At the HSE06 level, MgTiO3 perovskite (Pnma) shows a calculated bandgap energy of 4.04 eV. When MgTiO3 (geikielite, R-3) is measured, the band gap is 3.7 eV.
At the r²SCAN level, a nitrogen substitutional on phosphorus (site 3 of 5) in In4Al2P5As (Cm) (substitution level 1/15) shows an a of 17.66 Å, a b-axis lattice constant of 4.057 Å, a lattice constant c of 8.100 Å, a ⟨d_NN⟩ (dopant site, 4-fold coordination) of 2.160 Å and a change in cell volume per atom of -3.050 %.
At the r²SCAN level, a (11-20) film of Y3C2 (about 7 Å thick) shows an electronic DOS in a window of about ±0.2 eV centered on the Fermi energy of 0.365 states/eV per atom.
According to PBEsol, neutral antimony on the cobalt site (7-fold site) in Nb4Co5Sb5 (I-4) (simulation box of 28 atoms) (remark: doubtful: the moment doesn't fit the electron count, so bands are partly filled on this k-mesh) has a calculated largest energy gap near the Fermi level of 0.287 eV and a calculated HOMO-LUMO gap of 0.000 eV.
At the r²SCAN level, a neutral palladium vacancy defect (site 2 of 2) in TiPd3 (I4/mmm) (simulation box of 32 atoms) shows an electronic DOS in a window of about ±0.4 eV centered on the Fermi energy of 0.581 states/eV per atom.
According to r²SCAN, the (11-20) surface of FrRhF6 (R-3) (8.0 Å slab) has a valence band maximum below the vacuum level of 7.69 eV.
According to WC, BaB6 (Pm-3m) has a calculated HOMO-LUMO gap of 0.000 eV.
At the PBEsol level, a gallium substitutional on mercury (site 3 of 4) in ordered Mg0.2Hg0.8Te (Cm) (substitution level 1/12) (remark: doubtful) shows a substitution energy of 0.07 eV.
According to EAM (force field), the (001) surface of PtPd2Cu (Cmcm) (9.6 Å slab) has a surface energy of 1.89 J m⁻².
At the PBEsol level, the (100) surface of YAu2Al2 (I4/mmm) (10.2 Å slab) shows a work function of 4.35 eV.
According to HSE06, Ca4Ag3PdZn2 (C2) has a volume per atom of 23.9 A^3/atom.
According to PET-OMat-S+D3(BJ) (machine-learned potential), a sheet of Mg2VBr6 (C2/m) (1 layer) has a cleavage energy of 0.22 J m⁻².
At the MACE-MPA-0 (machine-learned potential) level, Pt3In8Ga (Pm-3m) shows a wavenumber of the lowest-lying optical phonon at the Brillouin zone centre (negative if imaginary) of 57.53 1/cm.
According to PBEsol, a platinum substitutional on copper (4-fold site) in Ba2MgCu3Sb4 (C222) (substitution level 1/9) has a substitution energy of -0.55 eV.
According to HSE06, Mg2AuGaSe4 (I-42m) has a calculated bandgap energy of 1.91 eV.
At the HSE06 level, a neutral sulfur vacancy defect in LiCNS (Pnma) (simulation box of 32 atoms) shows a calculated largest energy gap near the Fermi level of 4.720 eV and a calculated HOMO-LUMO gap of 4.720 eV.